According to r2SCAN+DMFT at 600 K, paramagnetic, cubic N6Ta3Y (space group Ia-3, #206) (double counting: following, bands: r2scan, kelvin: 600) has a long-time μ_loc (DMFT) of 0.06 Bohr magnetons and an instantaneous local moment (DFT+DMFT) of 1.42 Bohr magnetons.